Task: estimate the r2SCAN+U and HSE06 result for Ni2FeGeO6 (P1).
Answer: electronic dielectric constant 5.88, ionic contribution to the dielectric constant 8.19, optical index n 2.42, birefringence 0.314, normal-incidence reflectance below the band gap 0.173 and electronic contribution to the polarizability 14.2 Å³ per formula unit

Q: What does r2SCAN give for PrBi2O4I (#123)?
A: The electronic dielectric constant is 6.08, the ionic contribution to the dielectric constant is 25.9, the optical index n is 2.47, the birefringence is 0.232, the normal-incidence reflectance below the band gap is 0.179 and the electronic contribution to the polarizability is 23.4 Å³ per formula unit.

Task: estimate the r2SCAN result for LaIrO3 (lanthanum iridium oxide) (#62).
Answer: electronic dielectric constant 8.46, ionic contribution to the dielectric constant 11.5, optical index n 2.91, birefringence 0.118, normal-incidence reflectance below the band gap 0.238 and electronic contribution to the polarizability 10.8 Å³ per formula unit

Task: estimate the HSE06 result for ZnSO4 (Cmcm).
Answer: electronic dielectric constant 2.80, optical index n 1.67, birefringence 0.025, normal-incidence reflectance below the band gap 0.063 and electronic contribution to the polarizability 5.96 Å³ per formula unit
In the lab, ZnSO4 (zinkosite, Pnma) shows a refractive index of 1.669 (at 589 nm).

Q: What does r2SCAN+U and HSE06 give for FeSc(AsO4)2 (#119)?
A: The electronic dielectric constant is 4.14, the ionic contribution to the dielectric constant is 15.0, the optical index n is 2.03, the birefringence is 0.166, the normal-incidence reflectance below the band gap is 0.116 and the electronic contribution to the polarizability is 16.4 Å³ per formula unit.

Q: What does HSE06 give for LiLa2OsO6 (P21/c)?
A: The electronic dielectric constant is 4.75, the optical index n is 2.18, the birefringence is 0.041, the normal-incidence reflectance below the band gap is 0.138 and the electronic contribution to the polarizability is 16.5 Å³ per formula unit.

Q: What does HSE06 give for VBO4 (#82)?
A: The electronic dielectric constant is 3.23, the optical index n is 1.80, the birefringence is 0.016, the normal-incidence reflectance below the band gap is 0.081 and the electronic contribution to the polarizability is 8.55 Å³ per formula unit.

Q: What does HSE06 give for SrO (P63/mmc)?
A: The electronic dielectric constant is 3.39, the optical index n is 1.84, the birefringence is 0.010, the normal-incidence reflectance below the band gap is 0.088 and the electronic contribution to the polarizability is 3.62 Å³ per formula unit.
When SrO (NaCl type, Fm-3m) is measured, the electronic permittivity is 3.31. When SrO (rock-salt, Fm-3m) is measured, the refractive index is 1.87 (at 589 nm).

Task: estimate the HSE06 result for Ca3InP3 (calcium indium phosphide) (#62).
Answer: electronic dielectric constant 7.90, optical index n 2.81, birefringence 0.049, normal-incidence reflectance below the band gap 0.226 and electronic contribution to the polarizability 28.1 Å³ per formula unit

Q: What does r2SCAN and r2SCAN+rVV10 give for Ag2CdSnS4 (Pc)?
A: The electronic dielectric constant is 6.60, the ionic contribution to the dielectric constant is 2.70, the optical index n is 2.57, the birefringence is 0.041, the normal-incidence reflectance below the band gap is 0.193 and the electronic contribution to the polarizability is 30.1 Å³ per formula unit.

Task: estimate the r2SCAN and HSE06 result for Cu5O2(AsO4)2 (P-1).
Answer: electronic dielectric constant 3.93, ionic contribution to the dielectric constant 5.53, optical index n 1.98, birefringence 0.180, normal-incidence reflectance below the band gap 0.108 and electronic contribution to the polarizability 23.1 Å³ per formula unit

Task: estimate the r2SCAN and r2SCAN+rVV10 result for Ba2LaInSe4 (barium lanthanum indium selenide) (#10).
Answer: electronic dielectric constant 6.68, ionic contribution to the dielectric constant 12.5, optical index n 2.58, birefringence 0.220, normal-incidence reflectance below the band gap 0.195 and electronic contribution to the polarizability 41.4 Å³ per formula unit